Calculated properties

TiNi (I4/mmm) was studied in DFT (r2SCAN), where its E_f equals -0.35 eV per atom. In experiments on TiNi (CsCl type, Pm-3m), the formation enthalpy is -15.9 kcal/mol, or -0.345 eV/atom (298 K).
Within r2SCANh, CrCuF6 (R-3) is found to have an E_f of -2.46 eV per atom.
CoLi3NiO5 (P-1) was studied in r2SCAN+U, where its E_f equals -1.60 eV per atom.
N6Th3Ti2 (I4/mmm) was studied in DFT (r2SCAN), where its E_f equals -1.82 eV per atom.
O10Pb2S7 (C2) was studied in DFT (PBE), where its E_f equals -1.04 eV per atom.
Te6UY2 (Immm) was studied in DFT (PBE), where its E_f equals -0.92 eV per atom.
B2O5Si (P-6) was studied in DFT (r2SCAN), where its E_f equals -2.66 eV per atom.
BO4V (I-4) was studied in DFT (PBEsol), where its E_f equals -2.39 eV per atom.
TiV2O4 (Imma) was studied in r2SCAN+U, where its E_f equals -2.62 eV per atom.
Within r2SCAN+rVV10, LiClO4·H2O (P1) is found to have an E_f of -0.81 eV per atom. Measurements on LiClO4(H2O)1 (phase not stated) find a formation enthalpy of -166.6 kcal/mol (298 K).
Within DFT (r2SCAN), GaMgNi (P6_3/mmc) (spin polarization neglected) is found to have an E_f of -0.28 eV per atom.
Within DFT (PBE), Ti2NbMo (Fm-3m) is found to have an E_f of 0.04 eV per atom.
germanium (Ge) (I4/mmm) was studied in DFT (r2SCAN), where its E_f equals 0.10 eV per atom.
Within DFT (r2SCAN), ScNi2BeZn2 (P6/mmm) is found to have an E_f of -0.36 eV per atom.
SbSr (P6_3/mmc) was studied in DFT (r2SCAN), where its E_f equals -1.15 eV per atom.
Within DFT (r2SCAN), BLiSe2 (I-42d) is found to have an E_f of -0.66 eV per atom.